Q: What does r2SCAN on HSE06 geometries give for Ru_i in monoclinic HfO2 (charge +3, spin 1/2, about Ci symmetry, nucleus: O with 1 Ru at 1.98 Å and 3 Hf at 2.19 to 2.22 Å, 1.98 Å from the atom with the most spin, mean of 2 alike) (remark: in a test radical the isotropic part was over 25% off the all-electron value)?
A: The a_iso(¹⁷O) is -9.57 MHz and the ¹⁷O anisotropic HFCC A_aniso (A∥ = A_iso + 2A_aniso) is -11.8 MHz.

Q: What does r2SCAN on HSE06 geometries give for a nearest-neighbor F_i–H_i pair in quartz (SiO2) (P3221, No. 154) (charge +1, spin 1/2, about C1 symmetry, nucleus: O with 2 Si at 1.62 Å, 2.86 Å from the atom with the most spin) (remark: HSE06, which gave the structure, may spread the hole too far; in a test radical the isotropic part was over 25% off the all-electron value)?
A: The a_iso(¹⁷O) is -5.95 MHz and the ¹⁷O anisotropic HFCC A_aniso (A∥ = A_iso + 2A_aniso) is -3.57 MHz.

Q: What does r2SCAN on HSE06 geometries give for a nearest-neighbor Mg_Al–Vac_O pair in corundum (Al2O3) (charge 0, spin 1/2, about C1 symmetry, nucleus: O with 4 Al at 1.87 to 1.99 Å, 1.94 Å from the atom with the most spin) (remark: in a test radical the isotropic part was over 25% off the all-electron value)?
A: The a_iso(¹⁷O) is -20.1 MHz and the ¹⁷O anisotropic HFCC A_aniso (A∥ = A_iso + 2A_aniso) is -4.93 MHz.

Q: What does HSE06 hybrid DFT give for Cu_Zr in monoclinic ZrO2 (charge +1, spin 1, about C1 symmetry, nucleus: O with 3 Zr at 2.04 to 2.19 Å, 2.85 Å from the atom with the most spin) (remark: a lower, rearranged state exists)?
A: The a_iso(¹⁷O) is -2.29 MHz, the ¹⁷O anisotropic HFCC A_aniso (A∥ = A_iso + 2A_aniso) is -2.26 MHz, the eQV_zz/h at the ¹⁷O nucleus is 1.52 MHz, the η_EFG is 0.77, the ∫(ρ↑ − ρ↓) dV over the atom's Voronoi cell is 0.024 electrons and the Ns↑ − Ns↓ in the atom's PAW sphere is 0.001 electrons.